Relaxed structures from a DFT study of Mo(PF3)6 adsorbed on Mo(110) precovered with 4.6 H per nm²

They can include metastable forms and reference structures, such as a clean host or a free molecule. Learned potentials proposed many of the starting structures, and made any amorphous part.

A slab (F18H8Mo101P6), relaxed in rev-vdW-DF2 with the first 50 atoms held:
133
Lattice="13.6343 0 0 -4.5448 12.8545 0 0 0 30" pbc="T T F"
Mo 0 0 6
Mo 2.727 0 6
Mo 5.454 0 6
Mo 8.181 0 6
Mo 10.907 0 6
Mo -0.909 2.571 6
Mo 1.818 2.571 6
Mo 4.545 2.571 6
Mo 7.272 2.571 6
Mo 9.998 2.571 6
Mo -1.818 5.142 6
Mo 0.909 5.142 6
Mo 3.636 5.142 6
Mo 6.363 5.142 6
Mo 9.089 5.142 6
Mo -2.727 7.713 6
Mo 0 7.713 6
Mo 2.727 7.713 6
Mo 5.454 7.713 6
Mo 8.181 7.713 6
Mo -3.636 10.284 6
Mo -0.909 10.284 6
Mo 1.818 10.284 6
Mo 4.545 10.284 6
Mo 7.272 10.284 6
Mo 0.909 1.286 8.226
Mo 3.636 1.286 8.226
Mo 6.363 1.286 8.226
Mo 9.089 1.286 8.226
Mo 11.816 1.286 8.226
Mo 0 3.856 8.226
Mo 2.727 3.856 8.226
Mo 5.454 3.856 8.226
Mo 8.181 3.856 8.226
Mo 10.907 3.856 8.226
Mo -0.909 6.427 8.226
Mo 1.818 6.427 8.226
Mo 4.545 6.427 8.226
Mo 7.272 6.427 8.226
Mo 9.999 6.427 8.226
Mo -1.818 8.998 8.226
Mo 0.909 8.998 8.226
Mo 3.636 8.998 8.226
Mo 6.363 8.998 8.226
Mo 9.089 8.998 8.226
Mo -2.727 11.569 8.226
Mo 0 11.569 8.226
Mo 2.727 11.569 8.226
Mo 5.454 11.569 8.226
Mo 8.181 11.569 8.226
Mo 10.006 2.576 10.448
Mo -0.006 7.714 10.45
Mo 1.817 10.278 10.446
Mo 7.275 10.283 10.445
Mo 5.462 0.003 10.459
Mo 8.185 0.002 10.455
Mo 10.912 0.004 10.458
Mo -0.905 2.573 10.458
Mo 1.828 2.564 10.452
Mo 4.545 2.569 10.451
Mo 7.262 2.57 10.457
Mo 0.907 5.142 10.46
Mo 3.645 5.135 10.457
Mo 6.364 5.14 10.454
Mo 9.088 5.134 10.455
Mo 11.811 5.139 10.451
Mo -2.725 7.712 10.452
Mo 2.723 7.711 10.463
Mo 5.463 7.713 10.456
Mo 8.188 7.719 10.457
Mo -0.897 10.285 10.456
Mo 4.543 10.279 10.461
Mo 9.996 10.284 10.458
Mo 9.09 12.848 10.454
Mo -1.818 12.851 10.457
Mo 0.937 1.278 12.646
Mo 3.664 1.266 12.586
Mo 6.356 1.292 12.604
Mo 9.108 1.267 12.607
Mo 11.795 1.297 12.603
Mo 2.764 3.835 12.63
Mo 5.494 3.841 12.6
Mo 10.923 3.84 12.603
Mo -0.023 3.876 12.595
Mo 8.183 3.869 12.617
Mo -0.879 6.408 12.595
Mo 1.8 6.444 12.602
Mo 7.266 6.429 12.577
Mo 10.021 6.43 12.644
Mo -1.797 8.963 12.644
Mo 0.941 8.983 12.593
Mo 3.619 9.013 12.614
Mo 6.366 8.979 12.617
Mo 9.061 9.013 12.605
Mo 0.022 11.541 12.62
Mo 5.474 11.548 12.582
Mo -2.719 11.572 12.592
Mo 2.738 11.561 12.621
Mo 8.207 11.56 12.616
Mo 4.559 6.406 12.653
H 7.642 0.374 13.728
H 13.092 0.399 13.732
H 1.282 2.959 13.713
H 9.637 4.757 13.735
H 3.101 5.52 13.729
H 4.909 8.087 13.732
H 10.367 8.098 13.736
H -1.434 10.644 13.719
F 8.415 11.037 15.806
F 12.127 2.846 15.954
F 5.65 11.745 16.017
F 9.757 1.23 16.138
F -3.329 12.423 16.243
F 0.75 2.396 16.577
P 9.057 11.837 17.01
P 10.307 0.072 17.06
P -0.695 2.327 17.203
F 9.789 10.614 17.691
F 4.418 12.632 17.841
F -0.643 3.692 17.997
Mo 12.257 0.377 18.376
F 6.684 10 18.701
F 10.024 2.863 19.056
P 7.106 11.269 19.546
F -2.829 12.595 19.742
P 0.447 0.672 19.848
P 10.961 1.798 19.755
F 1.204 2.057 19.896
F 8.172 10.56 20.47
F 5.901 11.258 20.56
F 9.903 1.214 20.765
F 11.69 2.78 20.753
F 0.194 0.514 21.398

A slab (F18H8Mo101P6), relaxed in rev-vdW-DF2 with the first 50 atoms held:
133
Lattice="13.6343 0 0 -4.5448 12.8545 0 0 0 30" pbc="T T F"
Mo 0 0 6
Mo 2.727 0 6
Mo 5.454 0 6
Mo 8.181 0 6
Mo 10.907 0 6
Mo -0.909 2.571 6
Mo 1.818 2.571 6
Mo 4.545 2.571 6
Mo 7.272 2.571 6
Mo 9.998 2.571 6
Mo -1.818 5.142 6
Mo 0.909 5.142 6
Mo 3.636 5.142 6
Mo 6.363 5.142 6
Mo 9.089 5.142 6
Mo -2.727 7.713 6
Mo 0 7.713 6
Mo 2.727 7.713 6
Mo 5.454 7.713 6
Mo 8.181 7.713 6
Mo -3.636 10.284 6
Mo -0.909 10.284 6
Mo 1.818 10.284 6
Mo 4.545 10.284 6
Mo 7.272 10.284 6
Mo 0.909 1.286 8.226
Mo 3.636 1.286 8.226
Mo 6.363 1.286 8.226
Mo 9.089 1.286 8.226
Mo 11.816 1.286 8.226
Mo 0 3.856 8.226
Mo 2.727 3.856 8.226
Mo 5.454 3.856 8.226
Mo 8.181 3.856 8.226
Mo 10.907 3.856 8.226
Mo -0.909 6.427 8.226
Mo 1.818 6.427 8.226
Mo 4.545 6.427 8.226
Mo 7.272 6.427 8.226
Mo 9.999 6.427 8.226
Mo -1.818 8.998 8.226
Mo 0.909 8.998 8.226
Mo 3.636 8.998 8.226
Mo 6.363 8.998 8.226
Mo 9.089 8.998 8.226
Mo -2.727 11.569 8.226
Mo 0 11.569 8.226
Mo 2.727 11.569 8.226
Mo 5.454 11.569 8.226
Mo 8.181 11.569 8.226
Mo 10 2.576 10.442
Mo 11.812 5.142 10.447
Mo 1.818 10.28 10.443
Mo 7.277 10.28 10.448
Mo 5.459 0.003 10.456
Mo 8.178 0.001 10.45
Mo 10.906 0.004 10.462
Mo -0.91 2.571 10.463
Mo 1.825 2.564 10.455
Mo 4.544 2.568 10.452
Mo 7.267 2.571 10.463
Mo 0.907 5.143 10.463
Mo 3.645 5.134 10.457
Mo 6.367 5.14 10.454
Mo 9.092 5.132 10.453
Mo -2.723 7.706 10.457
Mo -0.002 7.715 10.45
Mo 2.727 7.712 10.461
Mo 5.464 7.706 10.453
Mo 8.186 7.715 10.458
Mo -3.636 10.283 10.458
Mo -0.897 10.284 10.456
Mo 4.542 10.283 10.463
Mo -4.539 12.85 10.451
Mo -1.818 12.85 10.455
Mo 0.932 1.264 12.636
Mo 3.66 1.265 12.586
Mo 6.352 1.284 12.611
Mo 9.094 1.272 12.615
Mo 11.779 1.304 12.601
Mo 2.758 3.835 12.637
Mo 5.489 3.836 12.594
Mo -0.025 3.876 12.598
Mo 8.198 3.854 12.596
Mo 10.905 3.854 12.592
Mo -0.878 6.412 12.598
Mo 1.803 6.437 12.605
Mo 4.573 6.41 12.637
Mo 7.299 6.409 12.583
Mo 10.04 6.414 12.621
Mo 0.943 8.981 12.589
Mo 3.619 9.016 12.607
Mo 6.389 8.972 12.637
Mo 9.096 8.992 12.601
Mo 0.017 11.541 12.615
Mo -2.724 11.565 12.597
Mo 2.742 11.558 12.622
Mo 5.448 11.569 12.594
Mo 8.216 11.551 12.636
Mo -1.78 8.972 12.656
H 7.64 0.374 13.739
H 13.077 0.385 13.72
H 1.281 2.959 13.707
H 3.108 5.516 13.722
H 4.92 8.087 13.722
H 10.393 8.082 13.735
H -1.436 10.646 13.731
H 6.735 10.653 13.707
F 8.585 10.693 15.885
F 1.278 1.007 16.027
F 10.639 1.222 16.072
F -0.485 2.589 16.301
F 5.836 11.722 16.337
F -2.965 11.072 16.967
P 10.82 0.121 17.189
P 0.316 1.542 17.166
P 9.133 11.052 17.324
F 1.327 2.552 17.831
F 9.444 0.357 17.934
F 9.077 9.599 17.938
Mo 12.765 0.015 18.54
F 11.152 2.999 18.962
F 6.231 10.166 19.144
P 11.986 1.9 19.733
F 2.219 0.742 19.92
P 7.029 11.318 19.873
P -3.608 12.691 20.056
F -2.873 11.303 20.211
F -0.582 2.865 20.387
F 5.876 11.801 20.831
F 7.806 10.414 20.908
F 11.04 1.752 20.985
F 0.651 0.097 21.588

A slab (F18H8Mo101P6), relaxed in rev-vdW-DF2 with the first 50 atoms held:
133
Lattice="13.6343 0 0 -4.5448 12.8545 0 0 0 30" pbc="T T F"
Mo 0 0 6
Mo 2.727 0 6
Mo 5.454 0 6
Mo 8.181 0 6
Mo 10.907 0 6
Mo -0.909 2.571 6
Mo 1.818 2.571 6
Mo 4.545 2.571 6
Mo 7.272 2.571 6
Mo 9.998 2.571 6
Mo -1.818 5.142 6
Mo 0.909 5.142 6
Mo 3.636 5.142 6
Mo 6.363 5.142 6
Mo 9.089 5.142 6
Mo -2.727 7.713 6
Mo 0 7.713 6
Mo 2.727 7.713 6
Mo 5.454 7.713 6
Mo 8.181 7.713 6
Mo -3.636 10.284 6
Mo -0.909 10.284 6
Mo 1.818 10.284 6
Mo 4.545 10.284 6
Mo 7.272 10.284 6
Mo 0.909 1.286 8.226
Mo 3.636 1.286 8.226
Mo 6.363 1.286 8.226
Mo 9.089 1.286 8.226
Mo 11.816 1.286 8.226
Mo 0 3.856 8.226
Mo 2.727 3.856 8.226
Mo 5.454 3.856 8.226
Mo 8.181 3.856 8.226
Mo 10.907 3.856 8.226
Mo -0.909 6.427 8.226
Mo 1.818 6.427 8.226
Mo 4.545 6.427 8.226
Mo 7.272 6.427 8.226
Mo 9.999 6.427 8.226
Mo -1.818 8.998 8.226
Mo 0.909 8.998 8.226
Mo 3.636 8.998 8.226
Mo 6.363 8.998 8.226
Mo 9.089 8.998 8.226
Mo -2.727 11.569 8.226
Mo 0 11.569 8.226
Mo 2.727 11.569 8.226
Mo 5.454 11.569 8.226
Mo 8.181 11.569 8.226
Mo 9.996 2.575 10.439
Mo -0.006 7.722 10.446
Mo 1.818 10.277 10.446
Mo 7.274 10.283 10.442
Mo 5.46 0.002 10.457
Mo 8.184 0 10.457
Mo 10.908 0.006 10.459
Mo -0.906 2.574 10.464
Mo 1.829 2.562 10.452
Mo 4.546 2.567 10.452
Mo 7.268 2.571 10.462
Mo 0.909 5.139 10.465
Mo 3.645 5.133 10.453
Mo 6.366 5.141 10.455
Mo 9.089 5.132 10.452
Mo 11.812 5.142 10.453
Mo -2.723 7.708 10.46
Mo 2.721 7.71 10.461
Mo 5.462 7.713 10.457
Mo 8.189 7.717 10.456
Mo -0.899 10.285 10.455
Mo 4.543 10.279 10.462
Mo 9.996 10.284 10.457
Mo 9.089 12.85 10.451
Mo -1.818 12.851 10.457
Mo 3.663 1.266 12.589
Mo 6.353 1.282 12.608
Mo 9.1 1.285 12.608
Mo 11.796 1.291 12.597
Mo 2.761 3.834 12.633
Mo 5.491 3.835 12.595
Mo -0.006 3.858 12.612
Mo 8.198 3.858 12.6
Mo 10.899 3.863 12.611
Mo -0.889 6.421 12.622
Mo 1.806 6.438 12.598
Mo 4.569 6.402 12.646
Mo 7.287 6.411 12.584
Mo 9.998 6.442 12.615
Mo 0.937 8.976 12.586
Mo 3.621 9.01 12.612
Mo 6.369 8.975 12.611
Mo 9.059 9.026 12.604
Mo 0.018 11.534 12.615
Mo -2.722 11.576 12.592
Mo 2.74 11.558 12.622
Mo 5.469 11.55 12.583
Mo 8.21 11.561 12.609
Mo 0.935 1.276 12.651
Mo -1.797 8.968 12.654
H 7.649 0.368 13.729
H 13.087 0.384 13.723
H 1.295 2.951 13.729
H -1.295 4.769 13.73
H 3.104 5.515 13.723
H 4.916 8.082 13.727
H 10.362 8.1 13.728
H -1.444 10.654 13.729
F 8.37 10.675 15.807
F 5.615 11.653 15.943
F 10.101 1.181 16.048
F 0.914 1.06 16.193
F 12.645 2.495 16.242
P 5.825 12.809 17.003
F -3.299 11.118 17.075
P -0.207 1.523 17.207
P 8.776 11.023 17.295
F 4.388 12.744 17.658
F 8.735 9.554 17.873
F 0.64 2.617 17.963
Mo 7.685 12.765 18.473
F 5.833 9.934 18.892
F 10.16 2.599 19.012
P 11.272 1.7 19.685
P 6.481 11.132 19.692
F 1.596 0.709 19.986
P -4.23 12.651 20.09
F 12.218 2.866 20.174
F -3.492 11.276 20.326
F 5.211 11.539 20.53
F 7.208 10.277 20.803
F 10.539 1.438 21.055
F 13.587 0.104 21.596

A slab (F18H8Mo101P6), relaxed in rev-vdW-DF2 with the first 50 atoms held:
133
Lattice="13.6343 0 0 -4.5448 12.8545 0 0 0 30" pbc="T T F"
Mo 0 0 6
Mo 2.727 0 6
Mo 5.454 0 6
Mo 8.181 0 6
Mo 10.907 0 6
Mo -0.909 2.571 6
Mo 1.818 2.571 6
Mo 4.545 2.571 6
Mo 7.272 2.571 6
Mo 9.998 2.571 6
Mo -1.818 5.142 6
Mo 0.909 5.142 6
Mo 3.636 5.142 6
Mo 6.363 5.142 6
Mo 9.089 5.142 6
Mo -2.727 7.713 6
Mo 0 7.713 6
Mo 2.727 7.713 6
Mo 5.454 7.713 6
Mo 8.181 7.713 6
Mo -3.636 10.284 6
Mo -0.909 10.284 6
Mo 1.818 10.284 6
Mo 4.545 10.284 6
Mo 7.272 10.284 6
Mo 0.909 1.286 8.226
Mo 3.636 1.286 8.226
Mo 6.363 1.286 8.226
Mo 9.089 1.286 8.226
Mo 11.816 1.286 8.226
Mo 0 3.856 8.226
Mo 2.727 3.856 8.226
Mo 5.454 3.856 8.226
Mo 8.181 3.856 8.226
Mo 10.907 3.856 8.226
Mo -0.909 6.427 8.226
Mo 1.818 6.427 8.226
Mo 4.545 6.427 8.226
Mo 7.272 6.427 8.226
Mo 9.999 6.427 8.226
Mo -1.818 8.998 8.226
Mo 0.909 8.998 8.226
Mo 3.636 8.998 8.226
Mo 6.363 8.998 8.226
Mo 9.089 8.998 8.226
Mo -2.727 11.569 8.226
Mo 0 11.569 8.226
Mo 2.727 11.569 8.226
Mo 5.454 11.569 8.226
Mo 8.181 11.569 8.226
Mo 2.723 0 10.448
Mo 4.546 2.567 10.443
Mo 10.009 2.564 10.45
Mo 8.182 7.716 10.447
Mo 9.996 10.284 10.444
Mo 5.452 0 10.461
Mo -0.907 2.57 10.46
Mo 1.822 2.573 10.462
Mo 7.271 2.568 10.462
Mo -1.811 5.137 10.452
Mo 0.91 5.142 10.456
Mo 3.646 5.14 10.453
Mo 6.361 5.14 10.451
Mo 9.088 5.145 10.46
Mo -2.728 7.712 10.463
Mo 0.008 7.708 10.452
Mo 2.725 7.713 10.454
Mo 5.449 7.713 10.466
Mo -0.911 10.285 10.464
Mo 1.822 10.281 10.453
Mo 4.542 10.282 10.456
Mo 7.279 10.281 10.453
Mo -4.543 12.847 10.455
Mo 3.645 12.847 10.452
Mo 6.37 12.851 10.456
Mo 0.948 1.268 12.625
Mo 3.671 1.277 12.584
Mo 6.347 1.302 12.607
Mo 9.109 1.259 12.632
Mo 11.85 1.262 12.588
Mo 0.009 3.848 12.606
Mo 2.756 3.849 12.616
Mo 5.475 3.843 12.623
Mo 8.189 3.85 12.599
Mo 10.945 3.842 12.635
Mo -0.883 6.41 12.638
Mo 1.835 6.412 12.584
Mo 4.549 6.415 12.64
Mo 7.309 6.386 12.615
Mo 9.975 6.437 12.61
Mo -1.854 9.021 12.595
Mo 0.935 8.977 12.636
Mo 3.644 8.996 12.608
Mo 6.38 8.988 12.619
Mo 9.081 8.982 12.591
Mo 2.755 11.549 12.639
Mo 8.205 11.546 12.593
Mo -2.728 11.572 12.601
Mo -0.025 11.586 12.603
Mo 5.475 11.55 12.583
H 7.65 0.378 13.724
H 1.303 2.937 13.722
H 9.48 2.934 13.724
H 5.833 5.494 13.741
H 11.284 5.516 13.725
H -0.551 8.098 13.708
H 4.929 8.086 13.724
H 1.28 10.665 13.717
F 11.882 1.507 15.591
F 8.097 11.072 15.924
F 1.767 1.538 16.242
F -3.212 11.534 16.204
F 10.253 0.137 16.663
F 0.383 3.305 17.038
P 11.429 1.112 17.063
P 9.107 11.481 17.073
F 10.56 2.392 17.355
P 0.962 1.925 17.541
F 9.318 10.039 17.682
F 2.17 2.493 18.382
Mo 13.107 0.384 18.558
F 6.445 10.545 18.849
F -1.896 12.209 19.205
P 6.971 11.832 19.595
P -3.284 12.481 19.909
F 5.564 12.454 19.957
P 12.577 2.01 20.195
F 11.193 2.761 20.161
F -0.129 3.271 20.392
F -3.396 11.118 20.692
F 7.274 11.168 20.991
F 1.796 0.518 21.096
F 12.529 1.544 21.703

A slab (F18H8Mo101P6), relaxed in rev-vdW-DF2 with the first 50 atoms held:
133
Lattice="13.6343 0 0 -4.5448 12.8545 0 0 0 30" pbc="T T F"
Mo 0 0 6
Mo 2.727 0 6
Mo 5.454 0 6
Mo 8.181 0 6
Mo 10.907 0 6
Mo -0.909 2.571 6
Mo 1.818 2.571 6
Mo 4.545 2.571 6
Mo 7.272 2.571 6
Mo 9.998 2.571 6
Mo -1.818 5.142 6
Mo 0.909 5.142 6
Mo 3.636 5.142 6
Mo 6.363 5.142 6
Mo 9.089 5.142 6
Mo -2.727 7.713 6
Mo 0 7.713 6
Mo 2.727 7.713 6
Mo 5.454 7.713 6
Mo 8.181 7.713 6
Mo -3.636 10.284 6
Mo -0.909 10.284 6
Mo 1.818 10.284 6
Mo 4.545 10.284 6
Mo 7.272 10.284 6
Mo 0.909 1.286 8.226
Mo 3.636 1.286 8.226
Mo 6.363 1.286 8.226
Mo 9.089 1.286 8.226
Mo 11.816 1.286 8.226
Mo 0 3.856 8.226
Mo 2.727 3.856 8.226
Mo 5.454 3.856 8.226
Mo 8.181 3.856 8.226
Mo 10.907 3.856 8.226
Mo -0.909 6.427 8.226
Mo 1.818 6.427 8.226
Mo 4.545 6.427 8.226
Mo 7.272 6.427 8.226
Mo 9.999 6.427 8.226
Mo -1.818 8.998 8.226
Mo 0.909 8.998 8.226
Mo 3.636 8.998 8.226
Mo 6.363 8.998 8.226
Mo 9.089 8.998 8.226
Mo -2.727 11.569 8.226
Mo 0 11.569 8.226
Mo 2.727 11.569 8.226
Mo 5.454 11.569 8.226
Mo 8.181 11.569 8.226
Mo -1.813 5.141 10.445
Mo 6.363 5.143 10.448
Mo 1.817 10.282 10.444
Mo -4.54 12.85 10.444
Mo 5.461 0.006 10.456
Mo -0.902 2.573 10.458
Mo 1.82 2.563 10.458
Mo 4.542 2.572 10.451
Mo 7.267 2.574 10.464
Mo 10.008 2.567 10.452
Mo 0.91 5.146 10.462
Mo 3.644 5.137 10.456
Mo 9.089 5.133 10.454
Mo -0.004 7.715 10.452
Mo 2.726 7.714 10.461
Mo 5.463 7.707 10.454
Mo 8.182 7.714 10.457
Mo 10.909 7.701 10.457
Mo -3.635 10.285 10.46
Mo -0.898 10.285 10.459
Mo 4.54 10.28 10.461
Mo 7.276 10.286 10.453
Mo -1.82 12.849 10.456
Mo 3.637 12.848 10.451
Mo 6.362 12.852 10.459
Mo 0.93 1.279 12.617
Mo 3.654 1.269 12.584
Mo 6.344 1.287 12.602
Mo 9.117 1.27 12.643
Mo 11.841 1.267 12.581
Mo 2.762 3.846 12.647
Mo 5.486 3.833 12.601
Mo 10.919 3.832 12.611
Mo -0.015 3.865 12.609
Mo 8.17 3.869 12.592
Mo -0.882 6.401 12.595
Mo 1.796 6.442 12.603
Mo 4.576 6.402 12.63
Mo 7.298 6.414 12.587
Mo 10.04 6.418 12.61
Mo 0.937 8.984 12.593
Mo 3.616 9.023 12.602
Mo 9.091 8.993 12.6
Mo 0.009 11.544 12.61
Mo 8.204 11.541 12.62
Mo -2.757 11.583 12.607
Mo 2.751 11.563 12.613
Mo 5.468 11.568 12.605
Mo -1.78 8.977 12.653
Mo 6.384 8.97 12.651
H 7.639 0.373 13.717
H 1.294 2.951 13.72
H 9.447 2.973 13.734
H 3.101 5.525 13.727
H 4.916 8.086 13.719
H 10.385 8.087 13.731
H 6.743 10.65 13.735
H -1.445 10.651 13.719
F 7.888 5.596 15.928
F 9.338 0.989 15.959
F 5.851 3.631 16.183
F 10.234 5.306 16.243
F 6.504 1.344 16.328
F 11.108 2.55 16.293
P 9.918 1.908 17.106
P 8.897 5.183 17.071
P 6.53 2.648 17.215
F 10.755 0.793 17.849
F 8.97 6.588 17.79
F 5.242 2.336 18.078
Mo 8.483 3.27 18.415
F 6.042 5.576 19.007
F 3.286 12.839 19.046
F 10.99 5.278 19.642
F 11.654 2.997 19.714
P 7.105 4.663 19.741
P 8.125 1.361 19.765
P 10.329 3.851 19.771
F 7.77 5.786 20.628
F 9.279 0.859 20.718
F 6.948 1.309 20.809
F 6.148 4.062 20.837
F 10.139 3.845 21.339

A slab (F18H8Mo101P6), relaxed in rev-vdW-DF2 with the first 50 atoms held:
133
Lattice="13.6343 0 0 -4.5448 12.8545 0 0 0 30" pbc="T T F"
Mo 0 0 6
Mo 2.727 0 6
Mo 5.454 0 6
Mo 8.181 0 6
Mo 10.907 0 6
Mo -0.909 2.571 6
Mo 1.818 2.571 6
Mo 4.545 2.571 6
Mo 7.272 2.571 6
Mo 9.998 2.571 6
Mo -1.818 5.142 6
Mo 0.909 5.142 6
Mo 3.636 5.142 6
Mo 6.363 5.142 6
Mo 9.089 5.142 6
Mo -2.727 7.713 6
Mo 0 7.713 6
Mo 2.727 7.713 6
Mo 5.454 7.713 6
Mo 8.181 7.713 6
Mo -3.636 10.284 6
Mo -0.909 10.284 6
Mo 1.818 10.284 6
Mo 4.545 10.284 6
Mo 7.272 10.284 6
Mo 0.909 1.286 8.226
Mo 3.636 1.286 8.226
Mo 6.363 1.286 8.226
Mo 9.089 1.286 8.226
Mo 11.816 1.286 8.226
Mo 0 3.856 8.226
Mo 2.727 3.856 8.226
Mo 5.454 3.856 8.226
Mo 8.181 3.856 8.226
Mo 10.907 3.856 8.226
Mo -0.909 6.427 8.226
Mo 1.818 6.427 8.226
Mo 4.545 6.427 8.226
Mo 7.272 6.427 8.226
Mo 9.999 6.427 8.226
Mo -1.818 8.998 8.226
Mo 0.909 8.998 8.226
Mo 3.636 8.998 8.226
Mo 6.363 8.998 8.226
Mo 9.089 8.998 8.226
Mo -2.727 11.569 8.226
Mo 0 11.569 8.226
Mo 2.727 11.569 8.226
Mo 5.454 11.569 8.226
Mo 8.181 11.569 8.226
Mo 9.085 5.133 10.442
Mo 1.818 10.277 10.445
Mo 7.279 10.277 10.448
Mo 6.36 12.843 10.447
Mo 5.459 0.004 10.454
Mo 8.177 0.004 10.453
Mo 13.627 0.004 10.463
Mo -0.9 2.577 10.452
Mo 1.83 2.562 10.453
Mo 4.546 2.567 10.453
Mo 7.266 2.573 10.46
Mo 10.017 2.571 10.457
Mo 0.904 5.143 10.466
Mo 3.645 5.132 10.457
Mo 6.363 5.142 10.451
Mo 11.809 5.15 10.457
Mo -2.724 7.705 10.459
Mo -0.006 7.708 10.459
Mo 2.728 7.712 10.463
Mo 5.464 7.707 10.454
Mo 8.184 7.716 10.457
Mo -3.636 10.285 10.458
Mo -0.895 10.284 10.454
Mo 4.544 10.285 10.467
Mo -1.818 12.849 10.454
Mo 0.961 1.26 12.631
Mo 3.665 1.261 12.588
Mo 6.353 1.282 12.615
Mo 9.07 1.275 12.616
Mo 2.767 3.837 12.636
Mo 5.479 3.835 12.6
Mo 0.004 3.865 12.567
Mo 8.174 3.853 12.574
Mo 10.883 3.888 12.588
Mo -0.878 6.406 12.626
Mo 1.814 6.446 12.599
Mo 4.578 6.416 12.635
Mo 7.294 6.414 12.589
Mo 10.018 6.427 12.602
Mo -1.775 8.98 12.648
Mo 0.946 8.986 12.592
Mo 3.615 9.019 12.612
Mo 6.389 8.971 12.643
Mo 9.096 8.997 12.607
Mo 0.018 11.538 12.614
Mo 8.22 11.525 12.638
Mo -2.726 11.565 12.602
Mo 2.743 11.565 12.616
Mo 5.459 11.556 12.586
Mo 11.803 1.298 12.737
H 13.108 0.349 13.733
H 7.633 0.377 13.747
H 1.278 2.971 13.702
H 3.122 5.524 13.706
H 4.918 8.09 13.725
H 10.409 8.08 13.728
H -1.435 10.645 13.734
H 6.737 10.646 13.723
P 11.225 2.04 14.833
F 10.627 3.514 15.215
F -0.958 5.979 15.288
F 10.341 1.261 15.9
F 12.503 2.248 15.898
F 1.978 1.501 16.043
F 1.314 6.155 16.011
F 2.884 3.709 16.105
P -0.058 5.615 16.596
P 1.901 2.803 16.958
F -0.448 6.922 17.394
Mo -0.213 3.553 17.683
F 2.957 2.347 18.038
F 10.603 5.534 18.034
F 12.54 0.301 18.224
F 10.046 3.223 18.168
P 11.274 4.172 18.474
P -0.422 1.544 18.933
F 2.185 5.297 19.23
P 0.787 4.568 19.437
F 0.854 0.816 19.503
F 11.047 4.317 20.025
F 0.078 5.754 20.212
F 12.361 1.538 20.259
F 1.205 3.729 20.717
